DFT results

Compound	Case	Functional	Remark	Log10 of the rate of crossing the barrier in s⁻¹ (from the gas at 1 Torr, per free site, 25 °C)	Log10 of the rate of crossing the barrier in s⁻¹ (from the gas at 1 Torr, per free site, 250 °C)	Log10 of the rate of crossing the barrier in s⁻¹ (from the gas at 1 Torr, per free site, 600 °C)	Log10 of the rate constant of crossing the barrier in s⁻¹ (from the adsorbed state, 25 °C)	Log10 of the rate constant of crossing the barrier in s⁻¹ (from the adsorbed state, 250 °C)	Log10 of the rate constant of crossing the barrier in s⁻¹ (from the adsorbed state, 600 °C)
OH-terminated SiO2(101) (α-cristobalite, single silanols, 4.9 OH nm⁻²)	etch step (*O)3SiBr + H2O(g) → (*O)2SiBr(OH) + *OH (H2O breaking the Si-O back bond), 1.63 nm² cell	transition-state theory on r2SCAN+rVV10	this method missed its lab check on barriers; a lower path may exist	-18.5	-9.9	-5.1	-18.2	-5.4	1.4